First-principles data

Task: estimate the DD-PBE0 on HSE06 geometries result for the V_Ga-Fe_Ga complex in wurtzite gallium nitride (charge -3, spin 5/2, about C1 symmetry, nucleus: Ga with 4 N at 1.93 to 1.96 Å, 3.18 Å from the atom with the most spin) (remark: the isotropic part lacks core polarization).
Answer: isotropic hyperfine parameter a(⁶⁹Ga) 6.37 MHz and Ga-69 dipolar hyperfine constant A_dip (A∥ = A_iso + 2A_dip) 0.89 MHz